DFT results

Formula	Symmetry	Case	Functional	Remark	Substitution energy E_sub [eV]
SnSi5C6	P3m1	Al substituting for Si (site 5 of 5), 1 in 15	RPBE	doubtful: it includes the strain energy of another functional's geometry	0.76
InAl2N2As	I-4m2, No. 119	Zn_In, 1 out of 5	LDA	-	-0.68
HgZnSeTe	R3m, No. 160	Ga_Zn, 1 out of 7	PW91	doubtful: it includes the strain energy of another functional's geometry	0.40
GaAl2N3	P2, No. 3	O_N (next to 2 Al and 2 Ga), 1 out of 12	PBEsol	doubtful: it relaxed to a cell whose proportions differ from the given one's by over 8%	-0.61